First-principles data

According to rev-vdW-DF2//r²SCAN+rVV10, the reaction [C4H10O3P]H* + Hf(NMe2)4 → [C4H10O3P]Hf(NMe2)3* + HNMe2 (Hf(NMe2)4 = tetrakis(dimethylamido)hafnium) at a full inhibitor layer of butylphosphonic acid (bound by BuPO3H2 + OH* → PC4H10O3* + H2O; 3.4 per nm²) on a-TiO$_{2}$ (4.1 OH/nm²) (1.46 nm² surface unit cell) (remark: not checked against measurements; one patch of a glass that a learned potential made; the separated products may be too high) has a ΔE$_{rxn}$ (separated reactants → separated products) of -1.46 eV.
At the RPBE//r²SCAN+rVV10 level, the reaction aniline → NHPh* + H* (by N-H scission) on bare Cu(110) (1.08 nm² cell) (remark: not checked against measurements) shows an energy change from isolated reactants to adsorbed products, surface annealed of 0.80 eV.
At the RPBE//rev-vdW-DF2 level, the reaction cyclo[CH2CH2CH2CH2CH]* → cyclo[CH2CH2CH2CHCH]* + H* on Al-terminated RuAl(100) (remark: not checked against measurements) shows a ΔE of reaction with adsorbates at infinite separation of 0.40 eV.
At the RPBE//rev-vdW-DF2 level, the reaction Mo(NH3)(Cp)* → Mo(NH3)* + (Cp)* on Mo/N-terminated β-Mo2N(001) (remark: this method puts whole depositions too far uphill) shows a ΔE of reaction with adsorbates at infinite separation of 0.36 eV.